DFT results

1. amorphous indium-zinc oxide (2:1 In:Zn), O atom (bonded to 1 In and 3 Zn; 3.42 Å from the defect) at an O vacancy holding one H (charge +1; as H on metal; the missing O was bonded to 3 In; nearest metals In at 1.7 Å, In at 2.0 Å, In at 3.3 Å, Zn at 3.5 Å and In at 3.6 Å): r2SCAN (remark: such values missed their lab check; a learned potential made the glass; includes a lasting rearrangement of the glass) quadrupole coupling C_Q of ¹⁷O -2.63 MHz, field-gradient asymmetry η 0.49
2. m-ZrO2, Cl incorporated on the O sublattice paired with Ga incorporated on the Zr sublattice (Cl_O–Ga_Zr), charge +1, spin 1/2, on the O site with 3 Zr at a mean 2.09 Å, about C1 symmetry, nucleus: Ga with 4 O at 1.89 to 2.07 Å and 1 Cl at 2.34 Å, part of the defect, 2.57 Å from the atom with the most spin: r2SCAN on HSE06 geometries (remark: this charge is never the stable one; the isotropic part lacks core polarization; in a test radical the isotropic part was over 25% off the all-electron value) isotropic ⁶⁹Ga hyperfine coupling a -27.3 MHz, axial ⁶⁹Ga hyperfine coupling b (A∥ = a + 2b) 0.63 MHz
3. non-crystalline GeSe, reaction Ge-Ge + H2S → Ge-SH + H-Ge of one molecule with one Ge-Ge bond, at one 2.72 Å bond picked as typical, with the attacked Ge bonded to 2 Se and 1 Ge, and the leaving Ge to 2 Se and 2 Ge at angles of 114°, 115° and 127° to the bond, with the molecule beside it, before it reacts: r2SCAN+rVV10 (remark: a learned potential made the glass; other bonds change too) Bader charge of the attacked Ge 0.62 e, Bader charge of the leaving Ge 0.44 e, Bader charge of the molecule's S -0.03 e, Bader charge of the transferred H -0.04 e
4. β-Si3N4(0001) with 6.0 NH2 and 6.0 NH per nm², reaction Si-N-H* + AlCl3 → Si-N-AlCl2* + HCl (next cycle's ligand exchange; following N-H* + SiCl4 → N-SiCl3* + HCl and then N-SiCl3* + NH3 → N-SiCl2(NH2)* + HCl and then N-SiCl2(NH2)* + NH3 → N-SiCl(NH2)2* + HCl and then N-SiCl(NH2)2* + NH3 → N-Si(NH2)3* + HCl; the grafted Si is bonded to one NH of the surface), 1.50 nm² cell: HSE06-D3(BJ)//r2SCAN+rVV10 with a ωB97M-V cluster correction (remark: r2SCAN+rVV10 missed its lab check on barriers) activation barrier (from the adsorbed state) 0.88 eV, transition-state energy (relative to the separated reactants) -1.64 eV, reverse barrier (from the adsorbed products) 0.08 eV, overall barrier (largest rise from any state to a later one, desorption included) 1.07 eV